When Sc<sub>3</sub>Zr<sub>3</sub>Ru<sub>3</sub>Cu<sub>2</sub>Pt in Imm2, orthorhombic is calculated with DFT-PBEsol, the mean distance from Cu to its 8 nearest neighbours is 2.781 Å.